AlN(10-10), with one NH2 on each top Al and one H on each top N, N atom (in H7N3Ta; bonded to 3 H and Ta) of the adsorbed product of the step N-H* + N-Ta(NH2)4* → (N)2Ta(NH2)3* + NH3 (earlier: TaCl5 binds at N-H and loses Cl as HCl, then NH3 replaces the grafted group's Cl with NH2, releasing HCl (four times)), coverage 1.08 per nm² by HSE06 ΔSCF on r2SCAN+rVV10 geometries (remark: not checked against measurements; one NH2 had gained or lost an atom beforehand, which the equation doesn't show; the product may have lower forms) → nitrogen 1s core-electron binding energy shift (ΔCEBE) from N bonded to 3 H in gaseous NH$_3$ 0.00 eV
splitting of surface-bound MoOBr into surface-bound MoO and one bromine adatom on the molybdenum/silicon-terminated (110) face of tetragonal MoSi$_2$ by RPBE//rev-vdW-DF2 (remark: this method puts whole depositions too far uphill) → Δ$_r$E for separately adsorbed species 1.19 eV
HfZrO$_4$ (space group No. 65), argon at an interstitial site by DD-RSH-CAM (remark: the carriers may be the host's own; a lower state may be missing; the guest may have taken a host atom's site; this method missed its lab check) → trap level E$_t$ − E$_v$ (2+/0) 2.62 eV, trap depth E$_c$ − E$_t$ (2+/0) 3.90 eV
amorphous In-Ga-Zn oxide (In:Ga:Zn = 1:3:2), O atom (bonded to 1 In and 2 Ga; 2.94 Å from the defect) (the higher in coupling of 2 such) at interstitial H (charge -1; as H on metal; nearest metals Ga at 1.8 Å, In at 1.9 Å, Ga at 3.1 Å, Ga at 3.3 Å and Ga at 3.3 Å) by r²SCAN (remark: such values missed their lab check; a learned potential made the glass; usually not the lowest form at this charge; includes a lasting rearrangement of the glass) → ¹⁷O quadrupole coupling C_Q (eQV_zz/h) 5.54 MHz, EFG tensor asymmetry 0.42